[r2SCAN] InGaZnO4 (amorphous, low density, 5.24 g/cm³), O atom (bonded to 2 In and 2 Zn; 3.54 Å from the defect) at interstitial H (charge -1; as a hydroxyl; nearest metals Zn at 2.4 Å, In at 2.7 Å, Zn at 2.8 Å, In at 2.9 Å and In at 2.9 Å) (remark: not checked against measurements; a learned potential made the glass; it may ionize in a larger cell; metals trap two of the electrons, and in HSE06 such forms are almost never as stable as charge +1; without the cell's charged background, about 0.2 eV higher per unit of positive charge; with the core hole its sign may differ): O 1s XPS binding energy shift (initial-state approximation) referenced to the mean of all O sites in the defect-free film = -0.18 eV, O 1s binding energy shift in the initial-state approximation, relative to the same atom without the defect = 0.03 eV